Computed values

ordered Sb2S1.5SeTe0.5 (space group #156) (uniaxial [1-100] strain of +1.5%) was studied in DFT (r2SCAN), where its theoretical band gap equals 0.4 eV. Within r2SCAN+rVV10, C6H6O7 (space group #19) (pressure: 1 GPa) (remark: doubtful) is found to have a mean electron effective mass of 5.06 electron masses. MgLaIrGe2 (space group #22) (I-4m2 atomic arrangement) was studied in DFT (r2SCAN), where its lattice constant a equals 5.942 Å, its lattice constant b equals 5.947 Å, its lattice constant c equals 11.13 Å, its density equals 8.451 g/cm³ and its mean distance to the nearest neighbour equals 2.711 Å. Sc3IrO6 (space group R-3) (+1% biaxial strain in the (0001) plane, other dimensions held) was studied in DFT (r2SCAN), where its hole mass (harmonic mean over directions) equals 2.410 m_e and its mean in-plane stress, positive in tension equals 4.090 GPa. Within hybrid DFT (HSE06), ScIrRu2 (space group #123) is found to have a density of states within about 0.2 eV of the Fermi level of 0.747 states/eV per atom and a mean Fermi velocity of 5.517 10⁵ m/s. TaZnTl2 (space group P4/mmm) was studied in DFT (r2SCAN), where its density equals 13.55 g/cm³, its mean distance to the nearest neighbour equals 3.015 Å, its lattice constant a equals 4.427 Å, its lattice constant c equals 4.095 Å and its mean distance from the Tl site to its 12 nearest neighbours equals 3.054 Å. Within HLE16, HfZrPdS6 (space group P1) (+2% biaxial strain in the (010) plane) (remark: doubtful) is found to have a mean electron effective mass of 0.64 electron masses. IrCo6Ag5 (space group #65) was studied in DFT (r2SCAN), where its volume equals 14 Å³ per atom. ordered Zr0.5Ti0.5O2 (space group #109) (pressure: 12 GPa) was studied in DFT (PBEsol), where its change in volume equals -4.950 %. MnCo4Ni4 (space group #139) was studied in WC, where its density of states within about 0.2 eV of the Fermi level equals 1.175 states/eV per atom, its spin polarisation near the Fermi level equals -56.15 % and its largest spin moment on one atom equals 2.922 μB. PdPt4 (space group C2/m) was studied in OFR2, where its volume equals 15 Å³ per atom. Within DFT (r2SCAN), YAgSeTe (space group #166) (at the lattice parameters of LaAgSeTe) is found to have a hole mass (harmonic mean over directions) of 0.800 m_e. Al2TeSe (space group P63mc) was studied in GW (G0W0 from HSE06), where its theoretical band gap equals 2.2 eV. Within vdW-DF2, Nb2Cu3Ni (space group P63/mmc) is found to have a density of states within about 0.4 eV of the Fermi level of 1.006 states/eV per atom. stannite-type Cu2CdSnS4 (uniaxial [100] strain of -0.5%) was studied in hybrid DFT (HSE06), where its theoretical band gap equals 1.2 eV. Experiment gives unstrained Cu2CdSnS4 (tetragonal, I-42m) a band gap of 1.38 eV. Br (space group #217) was studied in mBEEF, where its mean electron effective mass equals 0.89 electron masses.